Compound & Case & Functional & Remark & Result \\
\hline
α-cristobalite SiO$_{2}$(101) surface with 4.9 single silanol groups per nm² & band of the bend of OH bonded to Si (the higher in wavenumber of 2 such; one mode per cell) at the reacting site before the step In-O-H* + HfCl4 → In-O-HfCl3* + HCl (earlier: InMe3 binds at O-H and loses Me as CH4, then H2O replaces the grafted group's Me with OH, releasing CH4 (twice)), in-plane cell area of 1.6 nm² & PBEsol & such values missed their lab check in r2SCAN+rVV10 & ω$_{harm}$ 1051 cm⁻¹ \\
aminated monoclinic HfO$_{2}$(001) with 3.8 bridging NH$_{2}$ and 3.8 bridging OH per nm² & band of the bend of OH bonded to two Hf (the highest in wavenumber of 3 such; one mode per cell) at the reacting site after the step N-H* + HfCl4 → N-HfCl3* + HCl, in-plane cell area of 1.1 nm² & r2SCAN+rVV10 & such values missed their lab check in r2SCAN+rVV10; the product may have lower forms & ω$_{harm}$ 1271 cm⁻¹; harmonic vibrational frequency upon H-to-D isotopic substitution 917 cm⁻¹ \\